formula & space group & system & theory & remark & theoretical direct gap E$_{g}$,dir [eV] & experiment \\
\hline
CaZn$_{2}$As$_{2}$ & P-3m1 & - & HSE06@PBE & - & 1.041 & - \\
Na$_{4}$SnO$_{3}$ & Cc & - & PBE0@PBE & - & 3.548 & - \\
RbPbI$_{2}$Br & Pmmm & under an applied pressure of 2 GPa & HSE06 & - & 2.571 & - \\
Mg3Y2P4 & P-43m & on the lattice of Mg3Y2As4 & HSE06@PBE & - & 2.588 & - \\
Ga$_{4}$InAlAs$_{6}$ & Cm & ε$_{biax}$ = +3.6% in the (001) plane, all other strains zero & PBE0@PBE & doubtful: a single step from semilocal orbitals may not be sound here & 0.522 & - \\
ordered In$_{0.5}$Ga$_{0.5}$Se & - & ultrathin sheet, fixed InGaS$_{2}$ cell & HSE06@PBE & - & 2.496 & - \\
MoSSe & - & ultrathin sheet, uniaxial ΔL/L$_{0}$ = -0.8% along the in-plane direction orthogonal to a shortest lattice vector & HSE06@PBE & - & 2.315 & - \\
BPO$_{4}$ & P3$_{1}$21 & under an applied pressure of 15 GPa & r²SCAN+D3(BJ) & - & 8.778 & - \\
ordered Sn$_{0.25}$Si$_{0.75}$O$_{2}$ & C2/m & - & HSEsol & - & 4.903 & - \\
SrCd$_{2}$As$_{2}$ & P-3m1 & -1.2% biaxial strain parallel to (0001) & r²SCAN+D3(BJ) & - & 0.780 & - \\
ordered Ga$_{0.5}$Al$_{0.5}$NO$_{4}$ & C2 & - & GW (G0W0@PBE) & - & 7.032 & - \\
GeSi$_{2}$N$_{4}$ & Pm & +2% uniaxial strain parallel to [010] & LDA & - & 3.798 & - \\
TlPbI3 & Cmcm & - & HSEsol & - & 2.806 & band gap 2.3 eV \\
GeBi$_{3}$SbTe$_{7}$ & P3m1 & -1.2% uniaxial strain parallel to [11-20] & LDA & - & 0.291 & - \\
ordered Ge$_{0.125}$Si$_{0.875}$C & P3m1 & +1.5% uniaxial strain parallel to [0001] & PBE+D3(BJ) & - & 3.310 & - \\
chalcopyrite AgGaTe$_{2}$ & - & - & HSE06@PBE & - & 1.112 & band gap 1.32 eV (chalcopyrite, direct) \\